Calculated properties

orthorhombic Pt3Si was studied in DFT-r2SCAN, where its mean Pt Bader volume equals 17.3 Å³ and its mean Si Bader volume equals 7.3 Å³. Within DFT-r2SCAN, orthorhombic CrCoB in Pnma is found to have a mean Cr Bader volume of 9.0 Å³, a mean Co Bader volume of 10.1 Å³ and a mean B Bader volume of 8.5 Å³. CH2ClHgN5 in P21/c was studied in r2SCAN+rVV10, where its mean Hg Bader volume equals 20.8 Å³, its mean C Bader volume equals 4.7 Å³, its mean N Bader volume equals 12.1 Å³, its mean H Bader volume equals 2.6 Å³ and its mean Cl Bader volume equals 28.1 Å³. Within DFT-r2SCAN, tetragonal HfZr3Ag2 in P4mm is found to have a mean Hf Bader volume of 19.6 Å³, a mean Zr Bader volume of 18.8 Å³ and a mean Ag Bader volume of 24.0 Å³. monoclinic Sr4GeN4 in C2/c was studied in DFT-r2SCAN, where its mean Sr Bader volume equals 18.9 Å³, its mean Ge Bader volume equals 10.4 Å³ and its mean N Bader volume equals 19.4 Å³. Within DFT-r2SCAN, tetragonal CaAu2Zn2 in P4/nmm is found to have a mean Ca Bader volume of 14.6 Å³, a mean Au Bader volume of 27.1 Å³ and a mean Zn Bader volume of 15.6 Å³. Fe-langasite Sr3Fe3TaSi2O14 was studied in r2SCAN+U, where its mean Sr Bader volume equals 17.3 Å³, its mean Fe Bader volume equals 8.8 Å³, its mean Ta Bader volume equals 8.9 Å³, its mean Si Bader volume equals 2.9 Å³ and its mean O Bader volume equals 15.4 Å³. orthorhombic Pb2USe4 in Pbam was studied in r2SCAN+rVV10, where its mean Pb Bader volume equals 27.1 Å³, its mean U Bader volume equals 21.0 Å³ and its mean Se Bader volume equals 33.7 Å³. CeScSi in I4/mmm was studied in DFT-r2SCAN, where its mean Ce Bader volume equals 25.3 Å³, its mean Sc Bader volume equals 15.2 Å³ and its mean Si Bader volume equals 33.1 Å³. rhombohedral Y3Pt8Au in R3m was studied in DFT-r2SCAN, where its mean Y Bader volume equals 14.3 Å³, its mean Pt Bader volume equals 19.4 Å³ and its mean Au Bader volume equals 21.1 Å³. trigonal BaSiTeO6 in P312 was studied in DFT-r2SCAN, where its mean Ba Bader volume equals 25.7 Å³, its mean Si Bader volume equals 2.6 Å³, its mean Te Bader volume equals 8.7 Å³ and its mean O Bader volume equals 14.7 Å³. monoclinic CuPt2Se4 in P2/m was studied in DFT-r2SCAN, where its mean Cu Bader volume equals 15.8 Å³, its mean Pt Bader volume equals 18.2 Å³ and its mean Se Bader volume equals 23.2 Å³. Within DFT-r2SCAN, orthorhombic Hf2Zr3In3 in Immm is found to have a mean Hf Bader volume of 20.6 Å³, a mean Zr Bader volume of 18.7 Å³ and a mean In Bader volume of 26.3 Å³. BaSr4Tl5 in P4/mmm was studied in DFT-r2SCAN, where its mean Ba Bader volume equals 30.9 Å³, its mean Sr Bader volume equals 22.3 Å³ and its mean Tl Bader volume equals 46.2 Å³. Within DFT-r2SCAN, LaCu4Zn in F-43m is found to have a mean La Bader volume of 19.6 Å³, a mean Cu Bader volume of 14.4 Å³ and a mean Zn Bader volume of 16.7 Å³. B2 HoMg was studied in DFT-r2SCAN, where its mean Ho Bader volume equals 26.3 Å³ and its mean Mg Bader volume equals 27.5 Å³. rhombohedral Pt3Se2 in R32 was studied in DFT-r2SCAN, where its mean Pt Bader volume equals 19.2 Å³ and its mean Se Bader volume equals 18.3 Å³. Within DFT-r2SCAN, tetragonal TiRhIr2 in P4/mmm is found to have a mean Ti Bader volume of 8.4 Å³, a mean Rh Bader volume of 14.6 Å³ and a mean Ir Bader volume of 16.8 Å³. triclinic K6NiSi2O8 in P-1 was studied in r2SCAN+U, where its mean K Bader volume equals 19.7 Å³, its mean Ni Bader volume equals 13.9 Å³, its mean Si Bader volume equals 2.9 Å³ and its mean O Bader volume equals 17.9 Å³. Within DFT-r2SCAN, monoclinic CaLa2Ru in C2/m is found to have a mean Ca Bader volume of 21.6 Å³, a mean La Bader volume of 34.7 Å³ and a mean Ru Bader volume of 37.8 Å³. Within DFT-r2SCAN, monoclinic Ca3Ce2TiAs6 in C2/m is found to have a mean Ca Bader volume of 14.2 Å³, a mean Ce Bader volume of 20.1 Å³, a mean Ti Bader volume of 11.4 Å³ and a mean As Bader volume of 33.9 Å³. triclinic KLi2PbF8 in P-1 was studied in DFT-r2SCAN, where its mean K Bader volume equals 19.8 Å³, its mean Li Bader volume equals 3.2 Å³, its mean Pb Bader volume equals 12.8 Å³ and its mean F Bader volume equals 16.0 Å³. Within r2SCAN+U, Sr2FeF7 in P21/c is found to have a mean Sr Bader volume of 15.7 Å³, a mean Fe Bader volume of 7.5 Å³ and a mean F Bader volume of 13.4 Å³. Within DFT-r2SCAN, Ag2Zn3 in Immm is found to have a mean Ag Bader volume of 17.5 Å³ and a mean Zn Bader volume of 14.1 Å³.